At the r2SCAN meta-GGA level, CrNiPt3 in Cmcm shows a density of states at the Fermi level of 0.86 per eV per atom. According to r2SCAN meta-GGA, Be1 In1 O4 P1 in Pna21, orthorhombic has a c-axis hole mass mh,c of 0.71 mₑ, an effective hole mass parallel to b of 2.1 mₑ and an effective hole mass parallel to a of 2.3 mₑ. At the r2SCAN meta-GGA level, Fe3 Hf4 Ir1 in Pmmm, orthorhombic shows an elastic constant C44 of 102 GPa, an elastic constant C55 of 69.9 GPa and an elastic constant C66 of 70.3 GPa. According to r2SCAN meta-GGA, La2 O6 W1 in Pmn21, orthorhombic has a G of 49.3 GPa, an E-modulus of 131 GPa, a ν of 0.33, a D_calc of 6.82 g/cm3, a bulk modulus B of 128 GPa and a universal anisotropy index A^U of 0.11. According to r2SCAN meta-GGA, Pt2 Rh1 Y1 Zn3 Zr2 in Amm2, orthorhombic has a CIELAB lightness L* of 77, a CIELAB a* of -1, a b* value of 2 and a CIELAB chroma C* of 2. According to r2SCAN shifted to the HSE06 gap + SOC, Ac1 Ca2 Na1 O4 in I4/mmm, tetragonal has a threshold energy for direct absorption of 1 per micrometer of 5.17 eV, a calculated absorption onset energy minus bandgap of 1.18 eV, a threshold energy for direct absorption of 10 per micrometer of 5.96 eV, a direct optical absorption coefficient α at λ = 589 nm of 0.00 per μm and a limiting efficiency of a 0.5-micrometre-thick solar cell based on the direct absorption spectrum of 0.0 %. At the r2SCAN meta-GGA level, C1 Hf1 Li1 O7 P1 in Pmn21, orthorhombic shows a ΔE(VB1–VB2) of 0.00 eV. At the r2SCAN+rVV10 level, Bi2 La4 Sb1 Te1 in P2/m, monoclinic shows a mean energy of the filled bismuth 6p states measured from the Fermi level of -2.20 eV, an electron occupation of the 5s subshell per antimony atom of 1.5, a mean energy of the filled antimony 5s states measured from the Fermi level of -9.15 eV, an electron occupation of the 5p subshell per antimony atom of 3.8, a mean energy of the filled antimony 5p states measured from the Fermi level of -2.35 eV and an electron occupation of the 5s subshell per tellurium atom of 1.6. At the r2SCAN meta-GGA level, Al1 Cu1 in P4/nmm, tetragonal shows a Vzz(Cu) of -1.76 ×10²¹ V/m², a quadrupole asymmetry parameter for copper of 0.00, a Cu quadrupolar coupling magnitude of 9.35 MHz, a highest Cu NQR frequency of 4.68 MHz, a Vzz(Al) of -1.51 ×10²¹ V/m² and a quadrupole asymmetry parameter for aluminum of 0.00. According to r2SCAN meta-GGA, Ir1 Rh1 Zn2 in Cm, monoclinic has a cell volume per atom of 13.7 Å^3/atom. At the r2SCAN meta-GGA level, Al1 Au3 Ga4 Sr2 in P-4m2, tetragonal shows a Re(ε) at 633 nm of -5.2 and an imaginary part of the relative permittivity at 633 nm of 19. According to r2SCAN+rVV10, C8H12BrNO3 in P1, triclinic has an effective mass of holes at 2° to the a-axis of 20 mₑ.